Simulation summary

Calculations on a complex of Zn substituting for Ga and a P vacancy (ZnGa–VP) in zinc-blende gallium monophosphide (charge +1, spin 1/2, about C3v symmetry, nucleus: Ga with 4 P at 2.36 to 2.39 Å, 3.7 Å from the atom with the most spin, mean of 3 alike) with PBEsol on HSE06 geometries (remark: this charge is never the stable one; the isotropic part lacks core polarization) yield a Fermi contact term for ⁶⁹Ga of 21.1 MHz and a ⁶⁹Ga anisotropic hyperfine parameter b (A∥ = a + 2b) of 1.93 MHz.
With optB86b-vdW on r2SCAN geometries, we obtain for Sn migration by the vacancy mechanism in VN (P-6m2) (on V's site, paired with a vacancy of V, rich limits set by the pure elements or spontaneous vacancies, ignoring other compounds) (remark: the same calculation in r2SCAN missed its lab check; a structure wasn't relaxed in its final electronic state; diffusion in real samples may be far faster) a diffusion activation energy at the equilibrium vacancy concentration under V-rich conditions of 6.76 eV and a diffusion activation energy at the equilibrium vacancy concentration under N-rich conditions of 4.02 eV.
With transition-state theory on r2SCAN-D4//PBE0-D3(BJ) with Lindemann falloff, we obtain for the gas-phase reaction Sc(Me-amd)3 → Sc(CH3NC(CH2)NCH3)(Me-amd) + HMe-amd (HMe-amd: N,N'-dimethylacetamidine, Me-amd: N,N'-dimethylacetamidinate) (remark: the same calculation in ωB97M-V missed its lab check on main-group rates; the saddle lies below the separated products) a log10 of the upper-bound first-order rate constant (s⁻¹) at 300 °C under 100 Pa of N$_{2}$ of -5.7.
Calculations on the aqueous cleavage of the Si-O bond of Si(OH)3-OC2H5 (a cluster model of deposited SiO2) by water (helped by H3PO4) (1 M etchant, 3 more waters treated explicitly, associative channel) with PBE0-D3(BJ)/SMD//B3LYP-D4 (remark: this method missed its lab check; the change with temperature is unreliable) yield a lg(k/s⁻¹) per bond from Eyring theory at 80 °C and c(etchant) = 1 mol/L of 1.1 and a lg(k/s⁻¹) per bond from Eyring theory at 160 °C and c(etchant) = 1 mol/L of 1.2.
With rev-vdW-DF2, we obtain for oxygen loss from adsorbed HCHO (HCHO* → CH$_{2}$* + O*) on the Rh(111) slab carrying 1.9 preadsorbed C5H4Me groups per nm² (cell cross-section 1.57 nm^2) a carbon-oxygen distance in the activated complex (bond being broken) of 2.08 angstrom, an absolute value of the transition-state imaginary frequency, frozen slab of 407 cm^-1, a net Bader charge of the adsorbate at the transition state of -0.76 e and a zero-point energy correction to the forward activation energy of -0.08 eV.
Calculations on Hg substituting for Ti (HgTi) in rutile (titanium(IV) oxide) (charge -1, spin 1/2, about Ci symmetry, nucleus: Ti with 6 O at 1.83 to 2.00 Å, 3.0 Å from the atom with the most spin, mean of 2 alike) with r2SCAN on HSE06 geometries (remark: this charge is never the stable one; in a test radical the isotropic part was over 25% off the all-electron value) yield a ⁴⁷Ti Fermi contact term a$_{iso}$ of 1.67 MHz and a ⁴⁷Ti anisotropic hyperfine coupling b (A∥ = a + 2b) of -0.13 MHz.
Calculations on a surface Si atom (bonded to 3 N, and to S of the adsorbate; 0.2 Å above the adsorbate-free surface's top heavy atom) beside intact adsorbed H2S on bare (10$\bar{1}$0) β-Si$_{3}$N$_{4}$ (θ = 0.76 nm⁻²) with PBEsol ΔSCF on r2SCAN+rVV10 geometries (remark: its lab check passed, but had no case like this) yield a Si 2p3/2 binding energy (referenced to the vacuum level of the adsorbate-free surface, calibrated to one measured line) of 108.07 eV and a Si 2p3/2 binding energy shift relative to the substrate peak of 0.80 eV.
Calculations on the third transition state in the aqueous oxidation of the Ga-As bond of Ga(OH)2(H2O)-AsH2 (a cluster model of GaAs) by H2O2 (1 further explicit water, etchant at 1 mol/L, multistep oxidation; at this point: As-O forms, Ga-As breaks, O-O breaks and H transfer) with B3LYP-D4/C-PCM yield a Ga(central)–As(leaving) bond length of 2.957 angstrom and an imaginary-mode frequency ν$_{i}$ (magnitude) of 550 cm^-1.
With HSE06 (relaxed in HSE06) + transition-state theory with r2SCAN prefactors, we obtain for hydrogen interstitial (H_i) in low-density amorphous InGaZnO$_{4}$, density 5.53 g/cc (mean value over the sites) (remark: a learned potential made the glass; not checked against measurements; in r2SCAN it would probably ionise first at some sites) a log10 rate constant (s⁻¹) at 100 °C for M–H → M′–H transfer over the lowest barrier, q = -1 of 1.6, a log10 rate constant (s⁻¹) at 250 °C for M–H → M′–H transfer over the lowest barrier, q = -1 of 4.9 and a log10 rate constant (s⁻¹) at 400 °C for M–H → M′–H transfer over the lowest barrier, q = -1 of 6.7.
With r2SCAN+rVV10//rev-vdW-DF2, we obtain for the reaction Hf(NH)Br4* → Hf(HBr)NBr3* on Hf/N-terminated HfN(100) (remark: the same calculation in rev-vdW-DF2 missed its lab check; no saddle was found on the path) a peak energy of the proposed reaction pathway with respect to the adsorbed reactant of 2.40 eV.
With rev-vdW-DF2, we obtain for the band of the Si-H stretch of SiH bonded to three Ru (one mode per cell) at the reacting site after the step SiH3* → SiH2* + H* (earlier: SiH4 dissociates at its bond to H) on uncovered (0001) face of ruthenium (supercell cross-section 1.0 nm²) (remark: other bonds also changed, which the equation doesn't show; the product may have lower forms) a mean bond distance of the stretching bonds of 1.503 angstrom.
Calculations on an O atom (neighbours Ga at 1.85 Å (which has 4 O), Ga at 2.01 Å (5 O), In at 2.04 Å (6 O)) in a-InGaZnO (In:Ga:Zn = 1:4:1) (pristine, quenched model 7) with LAK ΔSCF on r2SCAN geometries (remark: not checked against measurements; a learned potential made the glass) yield a ΔBE(O 1s) relative to the O mean in the defect-free film of -0.34 eV.
Calculations on a P-on-In antisite defect (PIn) in zinc-blende indium monophosphide (F$\bar{4}$3m) (spin magnetic moments of 1 and 0 μB in charge states +1 and 0, respectively, metastable in charge state 0) with HSE06 yield an offset ΔQ of the potential energy curve minima for charge states +1 and 0 of 3.20 amu^½ Å and a largest atom displacement on changing charge state, +1/0 of 0.16 angstrom.
With harmonic transition-state theory on r2SCAN+rVV10//rev-vdW-DF2, we obtain for the reaction Ni(iPr-amd)2* → Ni(iPr-amd)* + iPr-amd* on Al/Ni-terminated NiAl(110) precovered with 4.9 C2H5 per nm² (1.64 nm² cell, iPr-amd: N,N'-diisopropylacetamidinate) (remark: the same calculation in rev-vdW-DF2 missed its lab check on clean surfaces' barriers; the barrier may be too high, as the path starts above the reactants' lowest state; may be too fast, as any rise to the separated fragments isn't counted) a log10 of the forward rate coefficient in s⁻¹ at 200 °C of -18.2, a log10 of the forward rate coefficient in s⁻¹ at 300 °C of -12.8, a log10 of the forward rate coefficient in s⁻¹ at 400 °C of -9.0 and a log₁₀ of the reaction probability per gas-surface collision at 300 °C, without blocking by the layer of -23.7.
Calculations on an O vacancy holding two H (charge +2) in amorphous In-Ga-Zn oxide (In:Ga:Zn = 2:1:3) with r2SCAN (remark: not checked against measurements; a learned potential made the glass; with the core hole its sign may differ; some sites include a lasting rearrangement of the glass) yield a 1σ dispersion of the initial-state O 1s binding energy shift among 7 sites, averaged per site over O within 4 Å of the defect excluding hydroxyls, relative to the same atoms without the defect of 0.05 eV.
Calculations on a complex of C substituting for O and C substituting for O (CO–CO) in sapphire (aluminum(III) oxide) (charge +1, spin 1/2, about C1 symmetry, nucleus: Al with 5 O at 1.86 to 1.98 Å and 1 C at 2.04 Å, 2.04 Å from the atom with the most spin) with PBEsol on HSE06 geometries (remark: the sign means little, as η is near 1) yield an e²qQ/h of ²⁷Al of 3.52 MHz.